Calculated properties

| Formula | Space group | Case | Method | Result |
|---|---|---|---|---|
| Ta2Nb2MoWN6 | P-6 | - | DFT-PBE | formation energy -0.79 eV/atom |
| LuNbSe4 | - | sheet, +1.5% in-plane uniaxial strain perpendicular to the shortest lattice vector | DFT-PBE | lattice parameter along the a axis 3.698 Å; length of lattice vector b 6.732 Å; average nearest-neighbor distance ⟨dNN⟩ 2.640 Å; geometric thickness (center to center of the outermost atoms) 3.191 Å; shortest Se–neighbor distance in the first coordination shell 2.599 Å; first-shell Se bond distance (max.) 2.813 Å |
| RuIrCo | P3m1 | uniaxially strained by -1% along [11-20] | DFT-PBEsol | D(E) averaged from about 0.4 eV below to about 0.4 eV above EF 1.196 states/eV per atom; max. atomic spin moment ms 1.324 Bohr magnetons; E_strained − E_unstrained 2.154 meV/atom; tension-positive uniaxial stress -5.486 GPa |
| IrCo5 | C2/m | uniaxially strained by +0.5% along [100] | DFT-PBEsol | magnetization M 1.34 μB/atom |